HSE06 gives Ca4ZnO5 (C2/m) a theoretical energy band gap of 5.01 eV.
r2SCAN predicts that a neutral O vacancy defect in bismuth vanadium oxide Bi24V2O41 (P222) (in the oxygen-rich limit) has a ΔEf of 2.94 eV.
r2SCAN predicts that NiGeTeO6 (P42nm) has a max. atomic moment of 1.65 Bohr magnetons, a saturation magnetic polarisation Js of 0.00 T and an energy advantage of parallel spin alignment over the best alternative arrangement of -11 meV per magnetic atom.
HSEsol predicts that HgMgSi2As4 (I-4) has a formation enthalpy of -0.24 eV atom⁻¹.